First-principles data

Task: estimate the PBEsol result for pyrite IrO2.
Answer: near-Fermi-level density of states (DOS, window half-width ≈ 0.4 eV) 0.614 states/eV per atom

Task: estimate the PBEsol result for MnSe2 (space group Pa-3) (biaxial ε_∥ = +1%, (001) plane) (remark: not the ground state).
Answer: near-Fermi-level density of states (DOS, window half-width ≈ 0.4 eV) 0.747 states/eV per atom, spin polarization around the Fermi energy -84.37 %, maximum site-projected spin moment 1.131 μB, energy difference ΔE with respect to the unstrained lattice 3.157 meV per atom and average in-plane stress (tensile positive) 3.074 GPa
In experiments on unstrained MnSe2 (pyrite, Pa-3), the ordered moment is 5 μB (for Mn).

Task: estimate the PBE result for Al8Ni2PtRu (space group C2).
Answer: near-Fermi-level density of states (DOS, window half-width ≈ 0.4 eV) 0.453 states/eV per atom

Task: estimate the PBE result for Sc2YN3 (space group C2/m) (+1.5% strain along [010], no Poisson relaxation).
Answer: near-Fermi-level density of states (DOS, window half-width ≈ 0.4 eV) 0.038 states/eV per atom

Task: estimate the PBE result for SiWO5 (space group Pmma) (remark: doubtful).
Answer: near-Fermi-level density of states (DOS, window half-width ≈ 0.4 eV) 0.152 states/eV per atom

Task: estimate the WC result for ordered Pd2Ge0.75Si0.25 (space group Pmm2) (at 4 GPa).
Answer: near-Fermi-level density of states (DOS, window half-width ≈ 0.4 eV) 0.453 states/eV per atom

Q: What does TPSS give for Pd4GeSi3 (space group P21/m)?
A: The near-Fermi-level density of states (DOS, window half-width ≈ 0.4 eV) is 0.280 states/eV per atom.

Q: What does PBE+rVV10L give for WTi3Si8 (space group Amm2) ([100] axis strained uniaxially by +2%)?
A: The near-Fermi-level density of states (DOS, window half-width ≈ 0.4 eV) is 0.426 states/eV per atom.

Task: estimate the PBE+D3(BJ) result for ordered SnS0.5Se1.5 (space group P-6m2) (remark: doubtful).
Answer: near-Fermi-level density of states (DOS, window half-width ≈ 0.4 eV) 0.392 states/eV per atom

Q: What does GFN1-xTB (tight binding) give for Nb2TiSnS8 (space group P3m1) (remark: doubtful: it relaxed to a cell whose proportions differ from the given one's by over 8%)?
A: The near-Fermi-level density of states (DOS, window half-width ≈ 0.4 eV) is 0.778 states/eV per atom.

Q: What does vdW-DF-cx give for Bi2Te (space group P-3m1) (remark: doubtful)?
A: The near-Fermi-level density of states (DOS, window half-width ≈ 0.4 eV) is 0.519 states/eV per atom.

Task: estimate the r2SCAN result for Sr2Ag5Cd5 (space group P-6m2) (remark: doubtful).
Answer: near-Fermi-level density of states (DOS, window half-width ≈ 0.4 eV) 0.462 states/eV per atom

Task: estimate the LDA result for GaMg14Ba (space group Amm2) (biaxial ε_∥ = -0.5%, (010) plane).
Answer: near-Fermi-level density of states (DOS, window half-width ≈ 0.4 eV) 0.476 states/eV per atom, energy difference ΔE with respect to the unstrained lattice 0.146 meV per atom and average in-plane stress (tensile positive) -0.289 GPa

Task: estimate the PBE result for NiPt2Co (space group Cmmm) (remark: not the ground state).
Answer: near-Fermi-level density of states (DOS, window half-width ≈ 0.4 eV) 1.505 states/eV per atom and maximum site-projected spin moment 1.865 μB

Task: estimate the optB88-vdW result for Sr3P2As4Cl4 (space group P3m1) (remark: doubtful).
Answer: near-Fermi-level density of states (DOS, window half-width ≈ 0.4 eV) 0.438 states/eV per atom

Q: What does PBE give for Ni5PtFeMn (space group Imma)?
A: The near-Fermi-level density of states (DOS, window half-width ≈ 0.4 eV) is 0.720 states/eV per atom, the spin polarization around the Fermi energy is -26.15 % and the maximum site-projected spin moment is 3.633 μB.